Crystal  Symmetry  Method  Result
Ta5B6  Cmmm  DFT (r2SCAN)  mass density 13.77 g/cm3; decomposition energy (negative if stable) -1 meV/atom; cohesive energy of the solid 7.80 eV atom⁻¹; DOS at E_F 0.23 per eV per atom
hexagonal NbFeGe  P-62m, #189  DFT (r2SCAN)  mass density 8.36 g/cm3; decomposition energy (negative if stable) 19 meV/atom; cohesive energy of the solid 5.34 eV atom⁻¹; DOS at E_F 0.52 per eV per atom
monoclinic TlV3O8  P21/m, #11  DFT (r2SCAN)  mass density 4.92 g/cm3; decomposition energy (negative if stable) -9 meV/atom; cohesive energy of the solid 5.56 eV atom⁻¹
monoclinic ReFeSi  Pm, #6  DFT (r2SCAN)  mass density 11.67 g/cm3; decomposition energy (negative if stable) 205 meV/atom; cohesive energy of the solid 5.62 eV atom⁻¹; DOS at E_F 0.59 per eV per atom